DFT results

Formula  Space group  Case  experiment  Functional  Remark  Result
Cu2ZnZr  Fm-3m  neutral Zr on the Zn site, 32-atom cell  -  DFT (LDA)  -  DOS within ~0.4 eV of EF 0.515 states/eV per atom
(100) S2Sb5Se5 surface  C2/m  6.6 Å film  -  DFT-HSE06  -  work function φ 4.99 eV
TiHfZr7  P-6m2  -  -  r2SCAN+rVV10  -  volume 22.0 Å³ per atom
Bi4Sb2SeTe8  P3m1  neutral Bi-on-Sb antisite (site 2 of 2), 45-atom cell, from the pure elements  -  r2SCAN+rVV10  doubtful: it includes the strain energy of another functional's geometry  defect formation enthalpy ΔHf -0.36 eV
(110) AuC2Cs surface  P4/mmm  13.4 Å film  -  HSEsol  -  ionization energy 5.18 eV
Ag6TeO6 (silver orthotellurate)  R-3  neutral Cu interstitial, 26-atom cell  -  DFT-r2SCAN  -  maximum host-atom displacement 1.118 angstrom
AlAsO4  Cmmm  -  AlAsO4 (P3121): formation enthalpy = -1431.1 kJ/mol (298.15 K)  DFT (LDA)  doubtful: it includes the strain energy of another functional's geometry  formation enthalpy -2.42 eV per atom
Ni2AuSe3  P-3m1  Pd substituting for Ni (6-fold site), 1 in 12  -  DFT-HSE06  -  energy of substitution -0.20 eV
Al5CuTa2  P4/mmm  -  -  WC  -  DOS within ~0.4 eV of EF 0.536 states/eV per atom
(100) BiGa2O8Sb surface  Cmmm  9.7 Å film  -  r2SCAN+D3(BJ)  -  work function φ 7.32 eV
AuPd2Si4  R-3m  neutral Pd on the Si site (6-fold site), 28-atom cell  -  vdW-DF2  -  DOS within ~0.4 eV of EF 0.364 states/eV per atom
IrSb2Sc6  P-62m  -  -  r2SCAN+SOC  -  DOS within ~0.2 eV of EF 1.103 states/eV per atom